r2SCAN+rVV10 predicts that CsFH$_{2}$ (Pmmn) has a hole DOS mass m$_{dh}$ of 8.1 m_0, a valence band effective density of states N$_{v}$ at 300 K of 5.7e+20 cm^-3 and an energy separation between the two highest valence bands of 0.00 eV.
r2SCAN meta-GGA predicts that Cu$_{5}$La$_{2}$Pd$_{5}$ (Pmmm) has an optical dielectric constant (real part, 633 nm) of -3.3 and an imaginary relative permittivity (2nk) at 633 nm of 24.
r2SCAN meta-GGA gives NiPd$_{3}$Te$_{2}$ (Ibam) a ħω_p (intraband, unscreened) of 4.46 eV, a smallest eigenvalue of the unscreened plasma frequency tensor of 3.44 eV, a lowest bulk plasmon energy of 14.26 eV, a plasmonic figure of merit −ε′/ε″ at 633 nm of 0.38, a solar absorptance at zero transmittance of 41 % and a visible light transmittance of a 10 nm film of 41 %.
r2SCAN meta-GGA gives Al$_{5}$PdSc$_{6}$ (Cmmm) a computed bandgap energy of 0.0 eV.
r2SCAN meta-GGA predicts that Cu2FeGeSe4 (I-42m) has a largest sphere-integrated spin magnetic moment of 3.28 Bohr magnetons.
r2SCAN meta-GGA gives SrLaMgTaO6 (F-43m) a bandgap (r2SCAN, SOC not included) of 3.82 eV.
r2SCAN meta-GGA gives BCu2GaS4 (I-4) a single-crystal elastic constant C16 of -1.0 GPa.
r2SCAN+rVV10 gives C$_{15}$H$_{13}$ClN$_{2}$O$_{3}$ (P$\bar{1}$) a mean atomic volume of 10 Å³/atom.
r2SCAN+rVV10 gives C28H20Cl6FeN4 (P-1) an E$_{hull}$ of 345 meV/atom, a cohesive energy per atom of 5.01 eV per atom and a mass density of 1.72 g/cm³.
r2SCAN+U predicts that CuLa$_{2}$MnO$_{8}$Sr$_{2}$ (Pmmm) has a magnitude of the La quadrupole coupling constant of 56.6 MHz, a position of the highest-frequency peak in the lanthanum NQR spectrum of 12.1 MHz, a Cu-site V$_{zz}$ of -13.4 ×10²¹ V/m², an asymmetry parameter of the electric field gradient at Cu of 0.25, a magnitude of the Cu quadrupole coupling constant of 71.2 MHz and a position of the highest-frequency peak in the copper NQR spectrum of 35.9 MHz.
HSE06 hybrid DFT predicts that CsF$_{7}$K$_{2}$Mg$_{2}$ (I4/mmm) has a computed direct band gap of 8.85 eV, a computed E$_{gap}$ with SO coupling of 8.47 eV and a computed lowest direct energy gap with spin–orbit effects of 8.66 eV.
r2SCAN meta-GGA gives F$_{6}$InLiSi (P312) a conduction-band effective mass of 0.88 m_0.
r2SCAN meta-GGA gives BaAg3Ga2 (Cmcm) an ω$_{p}$ of 3.48 eV, a root mean square (RMS) electron velocity on the Fermi surface of 4.81 ×10⁵ m/s, a ρλ of 22.0 ×10⁻¹⁶ Ω m², a min. plasma freq. of 3.00 eV, a largest principal value of ω$_{p}$ of 4.22 eV and a resistivity × MFP along the best axis of 17.1 ×10⁻¹⁶ Ω m².
HSE06 hybrid DFT predicts that AsCr$_{2}$HK$_{2}$O$_{10}$ (P3$_{2}$21) has a computed direct band gap of 4.39 eV and a computed E$_{gap}$ with SO coupling of 4.39 eV.
r2SCAN shifted to the HSE06 gap gives Pb2PaVO6 (P21/c) a computed E$_{onset}$ − E$_{g}$ of 0.19 eV, a direct-transition absorption onset at α = 10 × 10⁴ cm⁻¹ of 3.84 eV, a direct optical absorption coefficient α at λ = 589 nm of 0.00 per μm and an ideal solar conversion efficiency of a 0.5 micron thick PV cell without phonon-assisted absorption of 7.8 %.
r2SCAN+rVV10 gives Cl$_{7}$Cs$_{4}$Np (C2/m) an E$_{hull}$ of 68 meV/atom, a cohesive energy per atom of 3.80 eV per atom, a mass density of 3.69 g/cm³ and a ΔH$_{f}$ (incl. SOC) of -2.344 eV per atom.